Formula; Space group; Case; Functional; Remark; Result
Sn2PtS3Se3; P3m1; Te substituting for Se (site 1 of 3), 1 in 12; r²SCAN+D3(BJ)-ATM; -; "calculated largest energy gap near the Fermi level 0.360 eV; calculated energy of the lowest unoccupied state relative to the highest occupied state 0.360 eV"
FePd3Cu(001); Cmcm, No. 63; 7.7 Å thin film; PET-OMat-S (machine-learned potential); -; γ_surf 1.64 J m-2
B3NPAs; Cm, No. 8; neutral nitrogen-on-arsenic antisite (N_As), 24 atoms per supercell, pure elements as reference; r²SCAN; -; energy of formation -0.51 eV
Nb6MoCr(100); I4/mmm, No. 139; 9.0 Å thin film; r²SCAN; doubtful: the cells may be in different spin or electronic states, so their differences needn't come from the stated change; work function Φ 4.47 eV
MgCu2Se2(11-20); R-3m, No. 166; 11.7 Å thin film; r²SCAN; -; E_vac − E_CBM 4.03 eV
Au7Cu2; P-62m, No. 189; lithium replacing gold (Li_Au) (12-fold site), 1 out of 21; BEEF-vdW; -; substitution energy -1.20 eV
Ga7P3As4; Imm2; neutral As vacancy (site 4 of 4), 28-atom cell, from the pure elements; MS-PBEl; doubtful: it includes the strain energy of another functional's geometry; energy of formation 3.05 eV
Ba4PI5(100); C2/m, No. 12; 10.1 Å thin film; HSE06; -; E_vac − E_CBM 2.57 eV
TiMo2S3Se3; Cm, No. 8; bismuth replacing sulfur (Bi_S) (next to 1 Mo and 2 Ti), 1 out of 9; r²SCAN+D3(BJ); -; "unit-cell edge length a 12.90 Å; cell parameter along the b axis 3.277 Å; c-axis length 9.957 Å; doped-site bond distance d_avg, averaged over the 3 nearest neighbours 3.049 Å; per-atom volume change ΔV/V_0 1.918 %"
MoAl4; I4/m; (100) surface, 16.4 Å film; GGA-PBEsol; -; work function Φ 4.56 eV
CuIn2AsSe2(100); I-4m2, No. 119; 6.3 Å thin film; LDA; -; calculated band gap 0.00 eV
Hf4CN; Cmmm; -; r²SCAN; -; "unit-cell edge length a 7.563 Å; cell parameter along the b axis 7.576 Å; c-axis length 3.292 Å"